Sr2PtSe in R-3m
functional: DD-RSH-CAM
calculated E_gap: 1.96 eV

L21 AlNi2V
functional: HSE06
calculated E_gap: 0.00 eV
observed: band gap 0 eV (Heusler, a metal, no gap)

CsPt2Se3 in R-3m
functional: LDA
calculated E_gap: 0.92 eV

Cu3La2O6Y in C2/m
functional: DD-r2SCANH
calculated E_gap: 4.43 eV

GeO8TiZr2 in Pmmm
functional: HSE06
calculated E_gap: 2.84 eV

CuIr2Y2 in Immm
functional: PBEsol+SOC
calculated E_gap: 0.00 eV

Hf2SSe5Zr in P3m1
functional: DD-r2SCANH
calculated E_gap: 1.21 eV

C2HfNb2Ta in P3m1
functional: HSE06
calculated E_gap: 0.00 eV

Sr3Sc2O5S in P4/mmm
functional: B3PW91
calculated E_gap: 5.06 eV

MoSiTa in P-62m
functional: PBEsol+DMFT
calculated E_gap: 0.00 eV

CdPb3Te4 in C2/m
functional: TASK
calculated E_gap: 1.03 eV

CdCu2GeSeTe3 in Cm
functional: HSE03+SOC
calculated E_gap: 0.34 eV